Calculated properties

We ran DFT (r2SCAN) on Al₅NaON₅H (C2/m, no. 12) and found that its ρ is 2.97 g/cm³ and its E_coh is 5.25 eV/atom.
We ran DFT (r2SCAN) on TcSn₁₆Zr₇O₄₇F (Cm, no. 8) and found that its ρ is 6.42 g/cm³, its energy relative to competing phases is 125 meV/atom and its E_coh is 5.53 eV/atom.
When Ti₃GaNdPb₂SrO₁₂ (P1, no. 1) is calculated with DFT (r2SCAN), the ρ is 7.24 g/cm³ and the energy relative to competing phases is 22 meV/atom.
We ran r2SCAN+rVV10 on In₃Zn₄Mg₆Te₁₄ (P3̄m1, no. 164) and found that its ρ is 5.03 g/cm³, its energy relative to competing phases is 65 meV/atom, its E_coh is 2.89 eV/atom and its electronic DOS g(EF) is 0.17 per eV per atom.